When Mo2CuAl [No. 123] (in the unit cell of Ti2CuAl) is calculated with SOGGA11, the calculated band gap is 0.00 eV.

We ran HSE06 on CdHg5S2Se4 [No. 1] (-0.5% (001) biaxial strain) and found that its calculated band gap is 0.25 eV.